- Nb adatom on free-standing O-doped 1H-TaS2 monolayer (one upper-face S replaced by O): rev-vdW-DF2 (remark: not checked against measurements) permeation barrier through the sheet from the upper side, relative to the adsorption site where the atom lands 3.07 eV, energy barrier for penetration through the sheet from below, measured from the landing site 2.72 eV